Simulation summary

r2SCAN run on cubic hafnium(IV) oxide finished: energy relative to the Pca21 structure = 60.56 meV/atom